HSE06 with spin-orbit coupling where it matters, averaged at 300 K run on Mg2SnAs2 [P-3m1], carriers: holes finished: average effective mass of holes with the HSE06 hybrid functional = 0.19 m_e
r²SCAN run on F3Nb [Pm-3m] finished: average volume per atom = 17.7 Å3/atom
Boltzmann equation in r2SCAN+rVV10, with Ba's mass set to 226 run on AsAuBa2 [Fm-3m], temperature: 300, mass of: Ba, mass: 226.0 finished: off-diagonal share of the phonon thermal conductivity at 300 K from r2SCAN Boltzmann transport with one atomic species assigned a different mass = 6.21 %, r2SCAN BTE 4ph share of heat-carrying phonon scattering at T = 300 K with mass substitution on one element = 23.6 %, mean free path above which phonons carry half of the heat at 300 K (Boltzmann transport equation, r²SCAN, altered mass for one element) = 5.7 nm, a-axis lattice thermal conductivity κ_lat at 300 K with mass substitution on one element (r2SCAN, phonon BTE) = 1.02 W m⁻¹ K⁻¹, b-direction κ_ph at 300 K from the Peierls–Boltzmann equation at the r²SCAN level, with one element assigned a different atomic mass = 1.02 W m⁻¹ K⁻¹, lattice thermal conductivity along the c axis at 300 K (BTE, r2SCAN, one element's mass modified) = 1.02 W m⁻¹ K⁻¹
r²SCAN run on MgO4V2 [I4_1/amd] finished: bulk elastic modulus = 177 GPa